Calculated properties

Task: estimate the G0W0@r2SCAN (with r2SCAN's spin-orbit coupling added) result for OSi₂Sr₆ (space group No. 14).
Answer: theoretical Eg^dir (G0W0+SOC) 0.81 eV and theoretical offset of the smallest direct gap above the band gap in G0W0 with SOC 0.05 eV

Q: What does G0W0@r2SCAN (with r2SCAN's spin-orbit coupling added) give for BaO₇SrTa₂ (space group No. 71)?
A: The theoretical Eg^dir (G0W0+SOC) is 4.69 eV and the theoretical offset of the smallest direct gap above the band gap in G0W0 with SOC is 0.47 eV.

Q: What does G0W0@r2SCAN (with r2SCAN's spin-orbit coupling added) give for AsKSe₂ (space group No. 9)?
A: The theoretical Eg^dir (G0W0+SOC) is 2.87 eV and the theoretical offset of the smallest direct gap above the band gap in G0W0 with SOC is 0.11 eV.

Q: What does G0W0@r2SCAN (with r2SCAN's spin-orbit coupling added) give for InSbSe (space group No. 55)?
A: The theoretical Eg^dir (G0W0+SOC) is 1.23 eV and the theoretical offset of the smallest direct gap above the band gap in G0W0 with SOC is 0.06 eV.

Task: estimate the G0W0@r2SCAN (with r2SCAN's spin-orbit coupling added) result for Al₂Ga₄O₉ (space group No. 12).
Answer: theoretical Eg^dir (G0W0+SOC) 5.81 eV and theoretical offset of the smallest direct gap above the band gap in G0W0 with SOC 0.06 eV

Q: What does G0W0@r2SCAN (with r2SCAN's spin-orbit coupling added) give for B₂O₆Pb₃ (space group No. 12)?
A: The theoretical Eg^dir (G0W0+SOC) is 4.37 eV and the theoretical offset of the smallest direct gap above the band gap in G0W0 with SOC is 0.16 eV.

Q: What does G0W0@r2SCAN (with r2SCAN's spin-orbit coupling added) give for In₂Se₃Zr (space group No. 11)?
A: The theoretical Eg^dir (G0W0+SOC) is 0.66 eV and the theoretical offset of the smallest direct gap above the band gap in G0W0 with SOC is 0.10 eV.

Task: estimate the G0W0@r2SCAN (with r2SCAN's spin-orbit coupling added) result for Ag₂HgSSe₃Si (space group No. 31).
Answer: theoretical Eg^dir (G0W0+SOC) 1.33 eV and theoretical offset of the smallest direct gap above the band gap in G0W0 with SOC 0.00 eV

Q: What does G0W0@r2SCAN (with r2SCAN's spin-orbit coupling added) give for cesium hexafluorosilicate (space group No. 225)?
A: The theoretical Eg^dir (G0W0+SOC) is 12.16 eV and the theoretical offset of the smallest direct gap above the band gap in G0W0 with SOC is 0.00 eV.

Q: What does G0W0@r2SCAN give for O3-NaO₂Sc?
A: The theoretical Eg^dir (G0W0+SOC) is 7.61 eV and the theoretical offset of the smallest direct gap above the band gap in G0W0 with SOC is 0.70 eV.

Q: What does G0W0@r2SCAN (with r2SCAN's spin-orbit coupling added) give for BiAl(BO3)2 (space group R-3)?
A: The theoretical Eg^dir (G0W0+SOC) is 5.47 eV and the theoretical offset of the smallest direct gap above the band gap in G0W0 with SOC is 0.19 eV.

Q: What does G0W0@r2SCAN (with r2SCAN's spin-orbit coupling added) give for S₃SbY (space group No. 14)?
A: The theoretical Eg^dir (G0W0+SOC) is 2.88 eV and the theoretical offset of the smallest direct gap above the band gap in G0W0 with SOC is 0.55 eV.

Task: estimate the G0W0@r2SCAN (with r2SCAN's spin-orbit coupling added) result for AlAsCdTe (space group No. 160).
Answer: theoretical Eg^dir (G0W0+SOC) 1.20 eV and theoretical offset of the smallest direct gap above the band gap in G0W0 with SOC 0.00 eV

Task: estimate the G0W0@r2SCAN (with r2SCAN's spin-orbit coupling added) result for Ag₂Ga₂SSe₃ (space group No. 5).
Answer: theoretical Eg^dir (G0W0+SOC) 1.83 eV and theoretical offset of the smallest direct gap above the band gap in G0W0 with SOC 0.00 eV

Task: estimate the G0W0@r2SCAN (with r2SCAN's spin-orbit coupling added) result for LaSb₃Te₆ (space group No. 11).
Answer: theoretical Eg^dir (G0W0+SOC) 0.86 eV and theoretical offset of the smallest direct gap above the band gap in G0W0 with SOC 0.16 eV

Task: estimate the G0W0@r2SCAN (with r2SCAN's spin-orbit coupling added) result for O₆PbTi₂ (space group No. 12).
Answer: theoretical Eg^dir (G0W0+SOC) 2.51 eV and theoretical offset of the smallest direct gap above the band gap in G0W0 with SOC 0.21 eV

Task: estimate the G0W0@r2SCAN (with r2SCAN's spin-orbit coupling added) result for bismuth antimonate (space group No. 88).
Answer: theoretical Eg^dir (G0W0+SOC) 3.88 eV and theoretical offset of the smallest direct gap above the band gap in G0W0 with SOC 0.04 eV

Q: What does G0W0@r2SCAN (with r2SCAN's spin-orbit coupling added) give for AgInTe₄Zn₂ (space group No. 82)?
A: The theoretical Eg^dir (G0W0+SOC) is 1.22 eV and the theoretical offset of the smallest direct gap above the band gap in G0W0 with SOC is 0.00 eV.

Task: estimate the G0W0@r2SCAN (with r2SCAN's spin-orbit coupling added) result for Zn5SeS4 (space group I-4m2).
Answer: theoretical Eg^dir (G0W0+SOC) 3.36 eV and theoretical offset of the smallest direct gap above the band gap in G0W0 with SOC 0.00 eV

Task: estimate the G0W0@r2SCAN (with r2SCAN's spin-orbit coupling added) result for Al₂S₂Se (space group No. 9).
Answer: theoretical Eg^dir (G0W0+SOC) 3.93 eV and theoretical offset of the smallest direct gap above the band gap in G0W0 with SOC 0.03 eV

Q: What does G0W0@r2SCAN (with r2SCAN's spin-orbit coupling added) give for GeSe₄Sr₂ (space group No. 40)?
A: The theoretical Eg^dir (G0W0+SOC) is 3.30 eV and the theoretical offset of the smallest direct gap above the band gap in G0W0 with SOC is 0.07 eV.

Task: estimate the G0W0@r2SCAN (with r2SCAN's spin-orbit coupling added) result for CdMg₂Te₄Zn (space group No. 121).
Answer: theoretical Eg^dir (G0W0+SOC) 2.69 eV and theoretical offset of the smallest direct gap above the band gap in G0W0 with SOC 0.00 eV

Task: estimate the G0W0@r2SCAN (with r2SCAN's spin-orbit coupling added) result for ternary skutterudite Ge₃Rh₂Se₃.
Answer: theoretical Eg^dir (G0W0+SOC) 1.13 eV and theoretical offset of the smallest direct gap above the band gap in G0W0 with SOC 0.04 eV

Q: What does G0W0@r2SCAN (with r2SCAN's spin-orbit coupling added) give for CdHgSe₂ (space group No. 115)?
A: The theoretical Eg^dir (G0W0+SOC) is 0.48 eV and the theoretical offset of the smallest direct gap above the band gap in G0W0 with SOC is 0.00 eV.